DFT results

[DFT-r2SCAN] (100) MoIr4Cu3Al4 surface [C2, #5], thickness t = 8.1 Å: surface energy γ = 2.23 J/m2
[PBEsol+D3] (11-20) ordered Rb2S0.5Se0.5 surface [R-3m, #166], thickness t = 11.0 Å (remark: doubtful: it includes the strain energy of another functional's geometry): surface energy γ = 0.41 J/m2
[WC] Pb2CdTe3 [Immm], (001) surface, 19.9 Å film (remark: doubtful: it includes the strain energy of another functional's geometry): surface energy γ = 0.40 J/m2
[DFT-HSE06] KPF6 (potassium hexafluorophosphate) [R-3, #148], (11-20) surface, thickness t = 3.7 Å (remark: doubtful): surface energy γ = 0.09 J/m2
[r²SCAN+rVV10] (0001) CoNi surface [R-3m, #166], thickness t = 8.0 Å (remark: doubtful: it includes the strain energy of another functional's geometry): surface energy γ = 2.41 J/m2
[DFT-HSE06] (10-11) Pt2CuIn4 surface [R-3m, #166], thickness t = 7.4 Å (remark: doubtful: it includes the strain energy of another functional's geometry): surface energy γ = 0.77 J/m2
[PET-OMat-S (machine-learned potential)] (110) ErAu4 surface [I4/m, #87], thickness t = 4.7 Å: surface energy γ = 0.83 J/m2
[DFT-HSE06] Ge2Si5C [Cm], (010) surface, 5.5 Å film (remark: doubtful: it includes the strain energy of another functional's geometry): surface energy γ = 1.14 J/m2